## amorphous InGaZnO4 (cooled at 3 K/ps), O atom (bonded to 1 In and 2 Ga at 1.86 to 2.19 Å), defect-free, quenched sample 2
r2SCAN results
remark: such values missed their lab check; a learned potential made the glass
C_Q(¹⁷O): 5.78 MHz
EFG asymmetry parameter η: 0.48

## amorphous In-Ga-Zn-O (In:Ga:Zn = 3:1:1), O atom (bonded to 2 In and 2 Zn; 3.58 Å from the defect) at an O vacancy (charge 0; the missing O was bonded to 1 In and 3 Zn; nearest metals In at 1.2 Å, Zn at 2.0 Å, Zn at 2.4 Å, Zn at 2.8 Å and Zn at 3.3 Å)
LAK on r²SCAN geometries results
remark: such values missed their lab check; a learned potential made the glass
C_Q(¹⁷O): -1.79 MHz

## amorphous Ga2O3, O atom (bonded to 4 Ga; 3.69 Å from the defect) at an O vacancy holding two H (charge +2; as one H on metal and a hydroxyl; the missing O was bonded to 3 Ga; nearest metals Ga at 1.8 Å, Ga at 1.8 Å, Ga at 2.6 Å, Ga at 3.1 Å and Ga at 3.5 Å)
LAK on r²SCAN geometries results
remark: such values missed their lab check; a learned potential made the glass
C_Q(¹⁷O): -4.01 MHz

## indium zinc oxide (amorphous, 1 In per 3 Zn), O atom (bonded to 2 In and 2 Zn; 2.83 Å from the defect) at an O vacancy (charge 0; the missing O was bonded to 1 In and 3 Zn; nearest metals Zn at 1.7 Å, In at 1.9 Å, Zn at 2.1 Å, Zn at 2.4 Å and Zn at 3.2 Å)
HSE06 on r²SCAN geometries results
remark: such values missed their lab check; a learned potential made the glass; it may ionize in a larger cell
C_Q(¹⁷O): -1.76 MHz

## indium gallium oxide (amorphous, 1 In per 5 Ga), O atom (bonded to 1 In and 2 Ga; 3.32 Å from the defect) at an O vacancy (charge 0; the missing O was bonded to 3 Ga; nearest metals Ga at 1.5 Å, Ga at 1.8 Å, Ga at 2.1 Å, Ga at 3.2 Å and Ga at 3.5 Å)
r2SCAN results
remark: such values missed their lab check; a learned potential made the glass
C_Q(¹⁷O): 4.73 MHz
EFG asymmetry parameter η: 0.40

## amorphous In-Ga-Zn-O (In:Ga:Zn = 5:1:3), O atom (bonded to 3 In; 3.81 Å from the defect) at an O vacancy holding two H (charge 0; as two H on metals; the missing O was bonded to 3 In and 1 Zn; nearest metals In at 1.9 Å, In at 2.5 Å, In at 2.5 Å, Zn at 2.6 Å and In at 3.6 Å)
HSE06 on r²SCAN geometries results
remark: such values missed their lab check; a learned potential made the glass
C_Q(¹⁷O): 4.71 MHz

## gallium zinc oxide (amorphous, 1 Ga per 2 Zn), O atom (bonded to 2 Ga and 1 Zn; 3.14 Å from the defect) at interstitial H (charge -1; as a hydroxyl; nearest metals Ga at 2.4 Å, Zn at 2.5 Å, Zn at 2.5 Å, Zn at 2.6 Å and Zn at 3.0 Å)
LAK on r²SCAN geometries results
remark: such values missed their lab check; a learned potential made the glass; it may ionize in a larger cell; metals trap two of the electrons, and in HSE06 such forms are almost never as stable as charge +1
C_Q(¹⁷O): 4.90 MHz

## amorphous In-Ga-Zn oxide (In:Ga:Zn = 2:1:3), O atom (bonded to 2 In and 2 Zn at 1.96 to 2.18 Å), defect-free, quenched sample 2
r²SCAN with semicore states results
remark: such values missed their lab check; a learned potential made the glass
C_Q(¹⁷O): -3.19 MHz

## indium gallium oxide (amorphous, 3 In per 1 Ga), O atom (bonded to 4 In at 2.18 to 2.31 Å) (the lower in coupling of 2 such), defect-free, quenched sample 2
r²SCAN with semicore states results
remark: such values missed their lab check; a learned potential made the glass
C_Q(¹⁷O): -2.61 MHz

## indium zinc oxide (amorphous, 2 In per 1 Zn), O atom (of a hydroxyl; neighbours Zn at 1.98 Å (which has 4 O), Zn at 2.15 Å (5 O), In at 2.30 Å (5 O); H at 0.968 Å; 0.97 Å from the defect) at interstitial H (charge -1; as a hydroxyl; nearest metals Zn at 2.3 Å, Zn at 2.5 Å, In at 2.7 Å, In at 2.9 Å and In at 2.9 Å)
HSE06 on r²SCAN geometries results
remark: such values missed their lab check; a learned potential made the glass; it may ionize in a larger cell; metals trap two of the electrons, and in HSE06 such forms are almost never as stable as charge +1; includes a lasting rearrangement of the glass
C_Q(¹⁷O): -6.36 MHz
EFG asymmetry parameter η: 0.34

## indium gallium oxide (amorphous, 2 In per 1 Ga), O atom (bonded to 2 In and 1 Ga; 2.82 Å from the defect) at an O vacancy (charge +2; the missing O was bonded to 2 In and 2 Ga; nearest metals Ga at 2.2 Å, In at 2.6 Å, In at 2.7 Å, Ga at 2.7 Å and Ga at 3.4 Å)
r2SCAN results
remark: such values missed their lab check; a learned potential made the glass; the sign means little, as η is near 1
C_Q(¹⁷O): 3.56 MHz
EFG asymmetry parameter η: 0.92

## amorphous In-Ga-Zn oxide (In:Ga:Zn = 2:3:1), O atom (bonded to 1 In and 2 Ga; 2.45 Å from the defect) at interstitial H (charge -1; as H on metal; nearest metals Zn at 1.6 Å, Ga at 1.9 Å, Zn at 2.3 Å, Ga at 2.8 Å and Ga at 3.0 Å)
r2SCAN results
remark: such values missed their lab check; a learned potential made the glass; usually not the lowest form at this charge
C_Q(¹⁷O): 5.52 MHz
EFG asymmetry parameter η: 0.38